First-principles data

At the HSE06+SOC level, hole carriers in hexagonal Hf$_2$N$_2$Se (space group No. 194) shows a maximum power factor divided by relaxation time at room temperature of 5.7 ×10¹⁰ W/(m K² s), a maximum power factor divided by relaxation time at 600 K of 15 ×10¹⁰ W/(m K² s) and a maximum power factor divided by relaxation time at 900 K of 28 ×10¹⁰ W/(m K² s).
According to r2SCAN+rVV10 with HSE06 band edges, monolayer WSSe stacked on monolayer PbI$_2$ has a conduction band offset (top layer relative to the bottom layer) of 1.007 eV.
At the r2SCAN+rVV10 level, the 197Au Mössbauer effect in triclinic Rb$_2$BiAuCl$_6$ (space group No. 1) shows an Au quadrupole splitting of -3.98 mm/s, a principal component of the electric field gradient at the gold site of -37.4 ×10²¹ V/m² and an EFG asymmetry (Au) of 0.15.
According to r2SCAN+rVV10, orthorhombic RbHgSnTe$_3$ (space group No. 63) has a Hg quadrupolar coupling constant C$_Q$ (absolute value) of 116 MHz and a highest-frequency Hg NQR line of 62.1 MHz.
According to HSE06, a gallium-for-germanium substitution (GaGe) in monoclinic GeS (space group No. 11) (remark: The perfect crystal gains by a distortion that a defect or a carrier set off in another calculation, so it is probably unstable at 0 K, and these numbers are for the undistorted form) has a (+/0) defect level above the top of the valence band of 0.07 eV, a (+/0) defect level below the bottom of the conduction band of 0.39 eV, a (0/-) defect level above the top of the valence band of 0.11 eV and a (0/-) defect level below the bottom of the conduction band of 0.36 eV.
According to r2SCAN+rVV10, orthorhombic YTe$_2$S (space group No. 63) has a VLT (10 nm film) of 51 %.
According to r2SCAN, Mg6NiCu5 (space group Immm) has a spectral width of the hyperbolic regime of 0.00 eV.
At the r2SCAN level, trigonal HgAsO$_3$ (space group No. 162) shows a principal component of the electric field gradient at the mercury site of -34.0 ×10²¹ V/m², an EFG asymmetry (Hg) of 0.00, a Hg quadrupolar coupling constant C$_Q$ (absolute value) of 318 MHz and a highest-frequency Hg NQR line of 159 MHz.
According to r2SCAN+U+rVV10 shifted to the HSE06 gap, monoclinic KFe$_2$PdCl$_8$ (space group No. 12) has a real refractive index (589 nm) of 1.48 and a 589 nm absorption coefficient due to k-conserving transitions of 15 per μm.
According to r2SCAN, RbIn(SeO4)2 (space group R-3) (at 300 K) has a phonon frequency below which 90% of the heat is carried of 176 cm⁻¹.
According to HSE06+SOC, electron transport in trigonal ZnS (space group No. 156) has a maximum power factor divided by relaxation time at room temperature of 1.7 ×10¹⁰ W/(m K² s), a maximum power factor divided by relaxation time at 600 K of 4.8 ×10¹⁰ W/(m K² s) and a maximum power factor divided by relaxation time at 900 K of 8.5 ×10¹⁰ W/(m K² s).
According to HSE06, rhombohedral LiV$_3$Cl$_8$ (space group No. 166) has a calculated band gap of 0.29 eV.
According to r2SCAN+rVV10, cubic Ce$_3$Au$_3$Bi$_4$ (space group No. 220) (calculated at 300 K) has a phonon thermal conductivity of 1.4 W/m·K, a lattice contribution to the thermal conductivity with 100 nm grains of 0.89 W/m·K and a lattice thermal diffusivity (D$_{lat}$) of 0.96 mm²/s.
At the r2SCAN level, Zr12PtIn3 (space group P4/mmm) shows a principal component of the electric field gradient at the platinum site of -2.33 ×10²¹ V/m² and an EFG asymmetry (Pt) of 0.00.
According to a dielectric-dependent hybrid+SOC, the junction between CaTiO$_3$ and LaAl$_x$Lu$_{1-x}$O$_3$ (x = 0.75), strained to SrTiO$_3$ (001) has a valence band offset (first layer relative to the second layer) of 0.043 eV.
At the r2SCAN+SOC level, orthorhombic Ba$_3$P$_4$ (space group No. 43) (remark: The undoped crystal's own electrons and holes change the coefficient by 10 μV/K or more up to 10¹⁸ per cm³ at 600 K and up to 10¹⁹ at 900 K, and the second set's often at heavier doping and lower temperature too. Those values, of which some even have their sign reversed, hang on the gap, and on giving electrons and holes the same relaxation time. r2SCAN usually makes a gap too narrow. HSE06 gives these bands a gap of 1.09 eV) shows a thermoelectric power of the undoped crystal at room temperature of -108 uV/K.